formula	space group	functional	average vacancy-set energy [eV]
BaCu3Al2	Cmmm, no. 65	r2SCAN	0.87
BaRh3Si2	Imma, no. 74	r2SCAN	1.44
BaAl5	P6/mmm	r2SCAN	0.59
La9Co2Pb3	P-3m1, no. 164	r2SCAN	0.97
Ni3Ge	P6_3/mmc, no. 194	r2SCAN	1.08
CsCl-type TiCo	-	r2SCAN	2.01
ZrSi2	P6422	r2SCAN	2.27
Sr2Zn5Ga3	P4mm, no. 99	r2SCAN	1.31
ThNiAl	P-62m, no. 189	r2SCAN	1.85
Ni19Ge12	C2, no. 5	r2SCAN	0.62
Sc2CoGe2	C2/m, no. 12	r2SCAN	1.76
Co2Ge3	C2/c, no. 15	r2SCAN	1.64
Pr2NiZn	P2_1/m, no. 11	r2SCAN	1.06
Zr3Ga3Al	C2/m, no. 12	r2SCAN	1.87
Fe3Ni4	I4/mmm, no. 139	r2SCAN	1.04
Sc3Au5	P4/mmm, no. 123	r2SCAN	1.22
NiBi3	Im-3, no. 204	r2SCAN+rVV10	1.28
Hf2Ga2Al	Fdd2, no. 43	r2SCAN	2.07
Mn3Pd4	I4/mmm, no. 139	r2SCAN	1.34
TiFeBe2	Fm-3m, no. 225	r2SCAN	0.88
Rh5HgGa4	P4/mmm, no. 123	r2SCAN	0.47
LaAl3Ge3	R-3, no. 148	r2SCAN	2.23
Fe5Ni6Ga	Immm	r2SCAN	1.52
AgAl5	P-3m1, no. 164	r2SCAN	0.65
CaCo2Si3	I4/mmm	r2SCAN	1.63
CaNiIn2	Cmcm, no. 63	r2SCAN	1.23
Co3Si2	P-3m1, no. 164	r2SCAN	2.06
Mn2Al5	P6_3/mmc, no. 194	r2SCAN	0.16
Hf3Fe2Si3	Cmcm, no. 63	LDA	2.23
La4Ge3	I-43d, no. 220	r2SCAN	2.48
MnFe4Ge	Cmmm, no. 65	r2SCAN	1.04
C49 hafnium disilicide	Cmcm, no. 63	r2SCAN	0.79